Simulation summary

Within DFT-PBEsol, ordered In₀.₈Ga₀.₂As₀.₈Sb₀.₂ (space group I4̄m2) is found to have a B0 of 54 GPa.

Within PET-OMat-S+D3(BJ) (machine-learned potential), Cs₂InBr₃Cl₂ (space group Cm) is found to have a B0 of 10 GPa.

ordered Zr₀.₅Ti₀.₅NiGe (space group P4̄m2) was studied in PBE0, where its B0 equals 158 GPa.

Within PET-MAD-S 1.6 (machine-learned potential), Al₂SSe₂ (space group Cm) is found to have a B0 of 33 GPa.

Mn3Ga2Al (space group Cmmm) was studied in DFT-PBEsol, where its B0 equals 151 GPa.

Ga₇N₃Sb₂As₂ (space group P1) was studied in PET-OMAD-S (machine-learned potential), where its B0 equals 89 GPa.

Within DFT-r2SCAN, Li₂SiS₃ (space group Cmc2₁) is found to have a B0 of 39 GPa.

Within DFT-PBEsol, Ca₃MgS₂O₂ (space group Cmmm) is found to have a B0 of 76 GPa.

Within SevenNet-l3i5 (machine-learned potential), Nb₄W₂C₅ (space group C2) is found to have a B0 of 230 GPa.

Within DFT-PBEsol, Ac2S2Te (space group P-3m1) is found to have a B0 of 54 GPa.

K₂InTiCl₆ (space group R3̄) was studied in MACE-MPA-0 (machine-learned potential), where its B0 equals 18 GPa.

Within PET-OMAD-S (machine-learned potential), ordered Hf₀.₁₂₅Zr₀.₃₇₅Ti₀.₅N (space group R3m) is found to have a B0 of 249 GPa.

Within SevenNet-0 (machine-learned potential), CuZn2P2O8 (space group P-1) is found to have a B0 of 78 GPa.

Within PET-MAD-S 1.6 (machine-learned potential), Sr₂Pd₂Bi₃ (space group C2/m) is found to have a B0 of 48 GPa.

ordered Cd₀.₄Hg₀.₄Zn₀.₂S (space group Cm) was studied in DFT-PBEsol, where its B0 equals 64 GPa.

CdIn4P4Se (space group R3m) was studied in PET-OMat-S (machine-learned potential), where its B0 equals 55 GPa.

Within MACE-MPA-0 (machine-learned potential), Ir₂Co₅ (space group C2/m) is found to have a B0 of 228 GPa.

Within rigid-ion Morse (force field), Ca₄CoNiO₆ (space group C2/m) (remark: doubtful: it relaxed to a cell whose proportions differ from the given one's by over 8%) is found to have a B0 of 113 GPa.

ordered AuInTe₀.₇₅Se₁.₂₅ (space group P1) was studied in MACE-MPA-0+D3(BJ) (machine-learned potential), where its B0 equals 28 GPa.

Within DFT-PBEsol, Y₆Rh₅Pd (space group Cmmm) is found to have a B0 of 118 GPa.

Within DFT-PBEsol, Ti₆V₂CN₃ (space group Cm) is found to have a B0 of 194 GPa.

Within MACE-MPA-0 (machine-learned potential), RbLi₂AcBi₂ (space group P3̄m1) is found to have a B0 of 17 GPa.

Ni₈P (space group I4/mmm) was studied in DFT-r2SCAN (remark: doubtful), where its B0 equals 219 GPa.

InGaGe2Te6 (space group P312) was studied in DFT (LDA), where its B0 equals 29 GPa.